Computed values

RPBE-D3//r²SCAN+rVV10 run on B2H6 adsorbed on fluorinated wurtzite ZnO(10-10), with 11.9 F per nm², coverage 0.75 per nm², reacted: 1 of its B on 1 O, 1 of its H on 1 Zn, rearranged, and in the adsorbate 1 B-H bond opened, and in the surface 1 Zn-O bond opened and 1 Zn-O bond formed (remark: not checked against measurements; the surface is metastable, as it has a lower form; other products may be lower) finished: reactive adsorption energy from the gas (negative if exothermic) = -0.08 eV